Task: estimate the scalar-relativistic Hartree-Fock result for an isolated system of one neutral hydrogen atom and one neutral bismuth atom (lowest potential curve found, separated-atom asymptote set to zero) (remark: not checked against measurements).
Answer: interaction energy ΔE_int at 0.07 Å 8886.5 eV, interaction energy ΔE_int at 0.1 Å 5055.4 eV, interaction energy ΔE_int at 0.125 Å 3445.2 eV, interaction energy ΔE_int at 0.15 Å 2453.0 eV, interaction energy ΔE_int at 0.2 Å 1370.2 eV and interaction energy ΔE_int at 0.25 Å 852.2 eV

Q: What does scalar-relativistic r2SCAN give for an isolated system of one neutral helium atom and one neutral iridium atom (lowest potential curve found, separated-atom asymptote set to zero) (remark: not checked against measurements; lacks spin-orbit coupling, which matters here)?
A: The interaction energy ΔE_int at 2 Å is 0.338 eV, the interaction energy ΔE_int at 2.2 Å is 0.212 eV, the interaction energy ΔE_int at 2.4 Å is 0.126 eV, the interaction energy ΔE_int at 2.6 Å is 0.077 eV and the interaction energy ΔE_int at 2.8 Å is 0.049 eV.

Task: estimate the scalar-relativistic Hartree-Fock result for an isolated system of one neutral sodium atom and one neutral barium atom (lowest potential curve found, separated-atom asymptote set to zero) (remark: not checked against measurements).
Answer: interaction energy ΔE_int at 3 Å 0.802 eV, interaction energy ΔE_int at 3.25 Å 0.436 eV and interaction energy ΔE_int at 3.5 Å 0.168 eV

Q: What does scalar-relativistic LDA give for an isolated pair of neutral In and Sb atoms (lowest electronic state found, relative to the separate atoms) (remark: not checked against measurements)?
A: The interaction energy ΔE_int at 2.4 Å is -1.886 eV and the interaction energy ΔE_int at 2.6 Å is -2.229 eV.

Task: estimate the scalar-relativistic r2SCAN result for an isolated pair of neutral Br and Ru atoms (lowest electronic state found, relative to the separate atoms) (remark: not checked against measurements).
Answer: interaction energy ΔE_int at 2.2 Å -3.178 eV

Q: What does scalar-relativistic r2SCAN give for an isolated system of one neutral magnesium atom and one neutral scandium atom (lowest potential curve found, separated-atom asymptote set to zero) (remark: not checked against measurements)?
A: The interaction energy ΔE_int at 1.6 Å is 7.892 eV, the interaction energy ΔE_int at 1.8 Å is 4.298 eV, the interaction energy ΔE_int at 2 Å is 2.209 eV, the interaction energy ΔE_int at 2.2 Å is 0.967 eV, the interaction energy ΔE_int at 2.4 Å is 0.249 eV and the interaction energy ΔE_int at 2.6 Å is -0.116 eV.

Task: estimate the scalar-relativistic CCSD(T) result for an isolated system of one neutral neon atom and one neutral scandium atom (lowest potential curve found, separated-atom asymptote set to zero) (remark: not checked against measurements).
Answer: interaction energy ΔE_int at 0.125 Å 10500.7 eV, interaction energy ΔE_int at 0.15 Å 7674.7 eV, interaction energy ΔE_int at 0.2 Å 4434.5 eV, interaction energy ΔE_int at 0.25 Å 2771.3 eV, interaction energy ΔE_int at 0.3 Å 1853.9 eV and interaction energy ΔE_int at 0.35 Å 1314.4 eV

Task: estimate the scalar-relativistic CCSD(T) result for an isolated system of one neutral lithium atom and one neutral iridium atom (lowest potential curve found, separated-atom asymptote set to zero) (remark: not checked against measurements).
Answer: interaction energy ΔE_int at 0.125 Å 9561.4 eV, interaction energy ΔE_int at 0.15 Å 6793.3 eV, interaction energy ΔE_int at 0.2 Å 3745.0 eV, interaction energy ΔE_int at 0.25 Å 2279.6 eV, interaction energy ΔE_int at 0.3 Å 1492.7 eV and interaction energy ΔE_int at 0.35 Å 1020.6 eV